Simulation summary

- Y2LaPS2 (P1): N12 (remark: doubtful: it includes the strain energy of another functional's geometry) energy of mixing from Y3PS2 and La3PS2 in the C2/m structure 19.04 meV/atom